Simulation summary

Q: What does PBE0-D3(BJ)//ωB97X-D3(BJ) give for the reaction B(AsH3)(g) + e⁻ → B(g) + AsH3⁺(g) + 2e⁻ (remark: not checked against measurements)?
A: The thermochemical threshold at 0 K is 10.16 eV.

Task: estimate the r2SCAN-D4//ωB97X-D3(BJ) result for the polar dissociation of an isolated SiOBr molecule to SiBr⁺ and O⁻ by electron impact (remark: not checked against measurements).
Answer: thermochemical threshold at 0 K 11.75 eV